When the O–P complex (O_i–P_Si) in low quartz (SiO2) (charge 0, spin 1/2, about C2 symmetry, nucleus: Si with 4 O at 1.60 to 1.64 Å, 4.04 Å from the atom with the most spin, mean of 2 alike) is calculated with r2SCAN on HSE06 geometries, the spin density integrated over the atom's Voronoi cell is 0.000 electrons.
We ran binary-encounter-Bethe (BEB) theory on Hartree-Fock orbitals with an ωB97M-V threshold on gaseous YH(NHMe)2 (name: hydridobis(methylamido)yttrium) (remark: not checked against measurements; Hartree-Fock's electronic state may differ from DFT's) and found that its total electron impact ionisation cross-section at 10 eV is 0.488 Å², its total electron impact ionisation cross-section at 12 eV is 1.58 Å², its total electron impact ionisation cross-section at 15 eV is 3.44 Å², its total electron impact ionisation cross-section at 20 eV is 6.87 Å², its total electron impact ionisation cross-section at 30 eV is 11.4 Å² and its total electron impact ionisation cross-section at 50 eV is 15.1 Å².